Computed values

BGdO$_{3}$ [Pbcm]; GGA-PBE; density: 7.14 g/cm³; energy above competing phases: 203 meV/atom; cohesive energy: 6.72 eV/atom
BiLaNi$_{2}$O$_{6}$ [C2/m]; r2SCAN+rVV10; volume: 13.9 Å³ per atom
PtAgPb [Cmcm]; r²SCAN; magnetic moment: 0.00 μB per atom
monoclinic BLaO$_{3}$; HSE; theoretical band gap: 6.26 eV